Simulation summary

When the reaction MoOCl4 → MoOCl3* + Cl* (opening one of the surface's Si-O bonds) on amorphous SiO2 with 4.1 Si-CH3 per nm² (1.45 nm² cell) is calculated with r2SCAN+rVV10 (remark: one patch of a glass that a learned potential made; the slab may have a lower form), the qB(reacting Si, TS) from Bader charge analysis is 3.28 e, the qB(reacting O, TS) from Bader charge analysis is -1.35 e, the qB(reacting Mo, TS) from Bader charge analysis is 2.53 e and the qB(reacting Cl, TS) from Bader charge analysis is -0.74 e. We ran r2SCAN+rVV10 on the reaction WF6 → WF5* + F* at a full inhibitor layer of acetic acid (bound by AcOH + NH2* → C2H3O2* + NH3; 4.3 per nm²) on amorphous Si3N4 with 4.3 NH2 and 4.3 NH per nm² (1.16 nm² cell) (remark: one patch of a glass that a learned potential made; the slab has a lower form) and found that its qB(reacting Si, TS) from Bader charge analysis is 3.20 e, its qB(reacting N, TS) from Bader charge analysis is -1.88 e, its qB(reacting W, TS) from Bader charge analysis is 3.47 e and its qB(reacting F, TS) from Bader charge analysis is -0.63 e. We ran r2SCAN+rVV10 on the etch step (*C)3SiH + CH3(g) → (*C)3Si• + CH4(g) (CH3• taking H) on 4H-SiC(0001) slab whose top-layer Si atoms are each capped with a single H (0.98 nm² cell) (remark: on the hexagonally stacked one of this polytype's two terraces; charges from the smooth valence density) and found that its Bader charge QB (reacting Si, TS) is 2.55 e, its Bader charge QB (reacting H, TS) is -0.45 e and its Bader charge QB (reacting C, TS) is -0.14 e.